{"formula": "cubic ordered Si0.5Sn0.5", "sg": "Fm-3m", "xc": "GFN1-xTB (tight binding)", "atomic volume [Å³/atom]": 19.6}